DFT results

D023-ZrGa3 [I4/mmm] was studied in vdW-DF-cx, where its net magnetic moment equals 0.00 μB/atom.
The (11-1) face of monoclinic Cu6Sn5 was studied in DFT (r2SCAN), where its surface energy equals 0.92 J/m2.
monoclinic ordered MgSe0.2S0.8 [C2/m, monoclinic] was studied in DFT (r2SCAN), where its net magnetic moment equals 0.00 μB/atom.
La5V2O12 [C2] was studied in r2SCAN+U, where its free path beyond which half of the heat is carried at 300 K by the Boltzmann equation in r2SCAN+U equals 17.4 nm and its share of the heat-carrying phonons' scattering that is by four-phonon collisions at 300 K by the Boltzmann equation in r2SCAN+U equals 19.0 %.